compound	space group	functional	ΔHf [eV atom⁻¹]
In4Zn3MgSr2	P-4m2, no. 115	r2SCAN meta-GGA	-0.37
Ta2Ba2O7	C2/m, no. 12	r2SCAN meta-GGA	-3.16
In2ZnY6	P-62m, no. 189	r2SCAN meta-GGA	-0.43
Pu3Ac2BaTe6	C2/m, no. 12	r2SCAN+rVV10	-1.66